When an O atom (neighbours Zn at 1.99 Å (which has 4 O), Zn at 2.07 Å (4 O), In at 2.18 Å (6 O), In at 2.26 Å (4 O); 2.71 Å from the defect) at an O vacancy (charge +1; the missing O was bonded to 2 In and 1 Zn; nearest metals In at 2.0 Å, Zn at 2.1 Å, In at 2.2 Å, In at 3.1 Å and In at 3.3 Å) in amorphous In-Zn-O with In:Zn = 1:1 is calculated with LAK on r2SCAN geometries (remark: a learned potential made the glass; it may ionize in a larger cell; this form is never the stable one in HSE06), the l = 0 component of the spin population in the atom's PAW augmentation sphere is 0.005 electrons and the α minus β p-electron population in the atom's PAW sphere is 0.061 electrons.

We ran DFT-r2SCAN on a Ga atom (neighbours O at 1.84, 1.88 and 1.89 Å; nearest metal Ga at 3.17 Å; 1.64 Å from the defect) with the most spin in its sphere at an O vacancy (charge +1; the missing O was bonded to 3 Ga; nearest metals Ga at 1.6 Å, Ga at 2.3 Å, Ga at 2.5 Å, Ga at 2.9 Å and Ga at 3.3 Å) in amorphous Ga-Zn oxide (Ga:Zn = 5:1) (remark: a learned potential made the glass; it may ionize in a larger cell; this form is never the stable one in HSE06) and found that its l = 0 component of the spin population in the atom's PAW augmentation sphere is 0.148 electrons, its α minus β p-electron population in the atom's PAW sphere is 0.118 electrons and its d spin density integrated over the atom's PAW sphere is 0.002 electrons.

When an O atom (neighbours Ga at 1.87 Å (which has 4 O), Ga at 1.92 Å (5 O), Ga at 1.99 Å (6 O); 2.27 Å from the defect) at an O vacancy holding one H (charge 0; as H on metal; the missing O was bonded to 4 Ga; nearest metals Ga at 1.6 Å, Ga at 2.0 Å, Ga at 2.2 Å, Ga at 2.2 Å and Ga at 3.3 Å) in amorphous Ga₂O₃ (a-Ga₂O₃) is calculated with DFT-r2SCAN (remark: a learned potential made the glass; it may ionize in a larger cell; this form is never the stable one in HSE06), the l = 0 component of the spin population in the atom's PAW augmentation sphere is 0.004 electrons and the α minus β p-electron population in the atom's PAW sphere is 0.042 electrons.

When a Ga atom (neighbours O at 1.81, 1.84, 1.89, 2.01 and 2.34 Å; nearest metal Zn at 2.86 Å; 4.71 Å from the defect) at an O vacancy (charge +1; the missing O was bonded to 2 Ga and 1 Zn; nearest metals Ga at 1.4 Å, Ga at 1.8 Å, Zn at 2.6 Å, Ga at 3.5 Å and Zn at 3.6 Å) in amorphous Ga-Zn-O with Ga:Zn = 2:1 is calculated with HSE06 on r2SCAN geometries (remark: a learned potential made the glass; this form is never the stable one in HSE06), the l = 0 component of the spin population in the atom's PAW augmentation sphere is 0.003 electrons, the α minus β p-electron population in the atom's PAW sphere is 0.004 electrons and the d spin density integrated over the atom's PAW sphere is 0.001 electrons.

We ran DFT-r2SCAN on a Zn atom (neighbours O at 1.89, 1.96, 2.06 and 2.15 Å; nearest metal Zn at 2.69 Å; 4.09 Å from the defect) at interstitial H (charge 0; as H on metal; nearest metals Zn at 1.6 Å, Zn at 1.7 Å, Zn at 2.6 Å, Zn at 2.7 Å and Ga at 3.3 Å) in amorphous Ga-Zn-O with Ga:Zn = 1:5 (remark: a learned potential made the glass; the structure isn't a minimum in HSE06; this form is never the stable one in HSE06) and found that its l = 0 component of the spin population in the atom's PAW augmentation sphere is -0.003 electrons, its α minus β p-electron population in the atom's PAW sphere is -0.001 electrons and its d spin density integrated over the atom's PAW sphere is 0.018 electrons.

We ran LAK on r2SCAN geometries on an O atom (neighbours Ga at 1.86 Å (which has 4 O), In at 2.22 Å (4 O), In at 2.25 Å (6 O); 2.78 Å from the defect) at an O vacancy (charge +1; the missing O was bonded to 2 In and 2 Zn; nearest metals In at 2.1 Å, Zn at 2.4 Å, In at 2.4 Å, Zn at 2.8 Å and Zn at 3.8 Å) in amorphous InGaZnO₄ (a-InGaZnO₄) (remark: a learned potential made the glass; it may ionize in a larger cell; this form is never the stable one in HSE06) and found that its l = 0 component of the spin population in the atom's PAW augmentation sphere is 0.013 electrons and its α minus β p-electron population in the atom's PAW sphere is 0.045 electrons.

When an In atom (neighbours O at 2.07, 2.13, 2.17, 2.17, 2.46 and 2.61 Å; nearest metal In at 3.27 Å; 4.53 Å from the defect) at interstitial H (charge 0; as H on metal; nearest metals Zn at 1.7 Å, Zn at 1.8 Å, Zn at 3.0 Å, In at 3.6 Å and In at 3.7 Å) in amorphous 3:1:2 indium-gallium-zinc oxide is calculated with HSE06 on r2SCAN geometries (remark: a learned potential made the glass; the structure isn't a minimum in HSE06; this form is never the stable one in HSE06), the l = 0 component of the spin population in the atom's PAW augmentation sphere is -0.002 electrons, the α minus β p-electron population in the atom's PAW sphere is 0.000 electrons and the d spin density integrated over the atom's PAW sphere is 0.001 electrons.

When a Zn atom (neighbours O at 1.93, 1.94, 2.05 and 2.38 Å; nearest metal In at 3.01 Å; 1.83 Å from the defect) at an O vacancy (charge +1; the missing O was bonded to 1 In and 3 Zn; nearest metals Zn at 1.8 Å, In at 2.0 Å, Zn at 2.5 Å, Zn at 2.8 Å and Zn at 3.7 Å) in amorphous In-Ga-Zn oxide (In:Ga:Zn = 5:1:6) is calculated with HSE06 on r2SCAN geometries (remark: a learned potential made the glass; it may ionize in a larger cell; this form is never the stable one in HSE06), the l = 0 component of the spin population in the atom's PAW augmentation sphere is 0.022 electrons, the α minus β p-electron population in the atom's PAW sphere is 0.028 electrons and the d spin density integrated over the atom's PAW sphere is 0.010 electrons.